Computed values

FeBi2 (I4/mcm) (spin spiral, turn angle 90°) was studied in DFT (LDA), where its near-Fermi-level density of states (DOS, window half-width ≈ 0.4 eV) equals 1.082 states/eV per atom and its largest local spin magnetic moment μ_spin equals 2.314 μB. Within PBEsol+SOC, CaTiH5 (Imma) is found to have a near-Fermi-level density of states (DOS, window half-width ≈ 0.4 eV) of 0.308 states/eV per atom, a largest local spin magnetic moment μ_spin of 0.595 μB and a largest orbital moment magnitude on any atom of 0.013 μB. Within hybrid DFT (HSE06), Sn2Si4C5Ge (Pmm2) (pressure: 15 GPa) is found to have a near-Fermi-level density of states (DOS, window half-width ≈ 0.4 eV) of 0.069 states/eV per atom. Within WC, Mo3Co4Ni5 (P4/mmm) is found to have a near-Fermi-level density of states (DOS, window half-width ≈ 0.4 eV) of 1.303 states/eV per atom.